| Compound | Space group | System | Theory | Remark | Result |
|---|---|---|---|---|---|
| monoclinic HfO2 | P21/c | substitutional Si on the Hf site neighboring substitutional Sn on the Hf site, charge +1, spin 1/2, about C1 symmetry, nucleus: O with 1 Si at 1.67 Å and 2 Hf at 2.21 to 2.76 Å, 2.14 Å from the atom with the most spin | PBEsol on HSE06 geometries | - | isotropic ¹⁷O HFCC -45.6 MHz; A_dip(¹⁷O) (A∥ = A_iso + 2A_dip) -54.1 MHz; eQV_zz/h at the ¹⁷O nucleus 5.43 MHz; site spin magnetisation (Voronoi-cell integration) 0.339 electrons |
| argutite (GeO2) | - | substitutional As on the Ge site neighboring the O vacancy, charge 0, spin 1/2, about Cs symmetry, nucleus: O with 2 Ge at 1.84 to 1.85 Å and 1 As at 2.00 Å, 3.49 Å from the atom with the most spin, mean of 2 alike | r2SCAN on HSE06 geometries | this charge is never the stable one; in a test radical the isotropic part was over 25% off the all-electron value | isotropic ¹⁷O HFCC -19.3 MHz; A_dip(¹⁷O) (A∥ = A_iso + 2A_dip) -3.08 MHz |
| cubic Y2O3 | Ia-3 | substitutional Hf on the Y site neighboring substitutional N on the O site, charge -1, spin 1/2, on the Y site with 6 O at a mean 2.28 Å, about C1 symmetry, nucleus: O with 4 Y at 2.21 to 2.28 Å, 4.15 Å from the atom with the most spin | DD-PBE0 on HSE06 geometries | - | isotropic ¹⁷O HFCC -15.4 MHz; A_dip(¹⁷O) (A∥ = A_iso + 2A_dip) -3.40 MHz; eQV_zz/h at the ¹⁷O nucleus -0.86 MHz; site spin magnetisation (Voronoi-cell integration) 0.066 electrons |
| zircon-type HfSiO4 | - | substitutional P on the Si site neighboring antisite Si on the Hf sublattice, charge 0, spin 1/2, about C1 symmetry, nucleus: O with 1 Si at 1.62 Å and 1 Hf at 2.18 Å, 2.3 Å from the atom with the most spin | r2SCAN on HSE06 geometries | in a test radical the isotropic part was over 25% off the all-electron value | isotropic ¹⁷O HFCC -119 MHz; A_dip(¹⁷O) (A∥ = A_iso + 2A_dip) -9.08 MHz |
| m-ZrO2 | - | substitutional vanadium on the Zr site, charge -1, spin 1, about C1 symmetry, nucleus: O with 2 Zr at 2.03 to 2.11 Å and 1 V at 2.05 Å, 2.05 Å from the atom with the most spin | DD-PBE0 on HSE06 geometries | - | isotropic ¹⁷O HFCC 3.49 MHz; A_dip(¹⁷O) (A∥ = A_iso + 2A_dip) 1.30 MHz; eQV_zz/h at the ¹⁷O nucleus -1.96 MHz; site spin magnetisation (Voronoi-cell integration) 0.025 electrons |
| rutile TiO2 | P42/mnm | Ir on Ti's site, charge +2, spin 3/2, about D2h symmetry, nucleus: O with 3 Ti at 1.93 to 2.00 Å, 4.56 Å from the atom with the most spin, mean of 8 alike | HSE06 | - | isotropic ¹⁷O HFCC -0.18 MHz; A_dip(¹⁷O) (A∥ = A_iso + 2A_dip) -0.36 MHz; site spin magnetisation (Voronoi-cell integration) 0.005 electrons; l = 1 component of the spin population in the atom's PAW sphere 0.004 electrons |
| α-Al2O3 | R-3c | F on O's site next to Hf on Al's site, charge -1, spin 1/2, about C1 symmetry, nucleus: O with 4 Al at 1.86 to 1.98 Å, 3.28 Å from the atom with the most spin | PBEsol on HSE06 geometries | - | isotropic ¹⁷O HFCC -11.6 MHz; A_dip(¹⁷O) (A∥ = A_iso + 2A_dip) -1.50 MHz; eQV_zz/h at the ¹⁷O nucleus 2.28 MHz; site spin magnetisation (Voronoi-cell integration) 0.016 electrons |
| ordered Hf0.5Zr0.5O2 | Pc | substitutional La on the Zr site neighboring substitutional W on the Hf site, polar orthorhombic phase, Hf and Zr in alternate (001) planes, charge -1, spin 1, about C1 symmetry, nucleus: O with 1 W at 2.10 Å, 2 Zr at 2.15 to 2.32 Å and 1 Hf at 2.21 Å, 2.1 Å from the atom with the most spin | PBEsol on HSE06 geometries | - | isotropic ¹⁷O HFCC 1.64 MHz; A_dip(¹⁷O) (A∥ = A_iso + 2A_dip) 1.71 MHz; eQV_zz/h at the ¹⁷O nucleus -1.60 MHz; site spin magnetisation (Voronoi-cell integration) 0.062 electrons |
| magnesium oxide MgO | Fm-3m | substitutional F on the O site neighboring substitutional F on the O site, charge +1, spin 1/2, about D2h symmetry, nucleus: O with 6 Mg at 2.02 to 2.14 Å, 2.02 Å from the atom with the most spin, mean of 4 alike | PBEsol on HSE06 geometries | this charge is never the stable one | isotropic ¹⁷O HFCC -27.3 MHz; A_dip(¹⁷O) (A∥ = A_iso + 2A_dip) -0.46 MHz; site spin magnetisation (Voronoi-cell integration) 0.007 electrons |
| zincite (ZnO) | - | substitutional Cu on the Zn site neighboring the Li interstitial, charge +1, spin 1/2, about C1 symmetry, nucleus: O with 1 Cu at 1.87 Å and 3 Zn at 1.97 to 2.00 Å, 1.87 Å from the atom with the most spin | r2SCAN on HSE06 geometries | in a test radical the isotropic part was over 25% off the all-electron value | isotropic ¹⁷O HFCC -15.4 MHz; A_dip(¹⁷O) (A∥ = A_iso + 2A_dip) -14.2 MHz |